Task: estimate the LDA on r2SCAN+rVV10 geometries result for a free-standing Hf₀.₅Zr₀.₅O₂ slab (parent phase: polar orthorhombic Pca21, orientation: (001), cation layers: 6) (polarization parallel to c, Hf and Zr on alternate planes, 1×2 cell, 2 × (OH⁻ added at the polarization's positive face, H⁺ added at its negative face), 1 Be substituting Hf and 1 O vacancy per 53 Å² cell, dopants in the outermost cation layer at the polarization's positive face) (remark: the same calculation in r2SCAN+rVV10 missed its lab check; includes a lasting rearrangement of the host; the doped film is only metastable with the dopants in the middle; includes a rearrangement of a face with the dopants in the middle).
Answer: E_seg(Be) vs. slab center, negative means segregation is favored -1.269 eV per Be

Q: What does r2SCAN on r2SCAN+rVV10 geometries give for a free-standing (110) film of 6 cation layers cut from rutile (P42/mnm) TiO2 (2×1 cell, bare, doped with 1 Be for Ti and 1 O vacancy per 38 Å² cell, dopants in the outermost cation layer) (remark: the same calculation in r2SCAN+rVV10 missed its lab check)?
A: The E_seg(Be) vs. slab center, negative means segregation is favored is -0.626 eV per Be.

Task: estimate the r2SCAN on r2SCAN+rVV10 geometries result for a freestanding (0001)-oriented film of wurtzite ZnO (P63mc, 7 cation layers thick) (2×2 cell, 2 pairs of OH⁻ (+ face) and H⁺ (− face), 1 Zn → Be per 36 Å² cell, dopants in the outermost cation plane at the + face) (remark: the same calculation in r2SCAN+rVV10 missed its lab check).
Answer: E_seg(Be) vs. slab center, negative means segregation is favored -0.220 eV per Be